Simulation summary

PbTi2SnO6 (space group Amm2) (+3.6% biaxial strain in the (001) plane, other dimensions held) was studied in DFT (r2SCAN), where its wavenumber of the lowest-lying optical phonon at the Brillouin zone centre (negative if imaginary) equals 51.14 cm⁻¹, its average electronic part of the relative permittivity equals 5.567 and its polarization-averaged long-wavelength refractive index equals 2.360.
Cd₂InSbO₆ (space group R3, rhombohedral) was studied in SCAN, where its conduction-band effective mass equals 0.18 m_e.
FeAu₇ (space group Fm3̄m, cubic) was studied in r2SCAN+rVV10 (remark: not the ground state), where its N(E) within ~0.2 eV of EF equals 0.854 states/eV per atom, its near-EF spin polarization equals -66.67 % and its largest local magnetic moment (spin contribution) equals 3.329 μB.
Within hybrid DFT (HSE06), Zr₃C₂ (space group P3̄m1, trigonal) (+1.5% biaxial strain in the (11-20) plane) is found to have a volume of 15.9 A^3/atom.
Within OFR2, Ti₇Ir (space group Pm3̄, cubic) is found to have a volume of 16.1 A^3/atom.
Within hybrid DFT (HSE06), CuV₂O₆ (space group P1̄, triclinic) (-1% uniaxial strain along [001]) is found to have a longest center-to-vertex distance in the V coordination polyhedron of 1.967 angstrom and a strain averaged over the two transverse directions of 0.148 %.
fergusonite LaNbO₄ (-1.2% biaxial strain in the (001) plane) was studied in DFT (r2SCAN), where its longest center-to-vertex distance in the Nb coordination polyhedron equals 1.920 angstrom.
ordered W₀.₅Mo₀.₅Se₂ (space group Cm, monoclinic) (at 4 GPa) was studied in PET-OMAD-S+D3(BJ) (machine-learned potential), where its wavenumber of the lowest-lying optical phonon at the Brillouin zone centre (negative if imaginary) equals 107.2 cm⁻¹.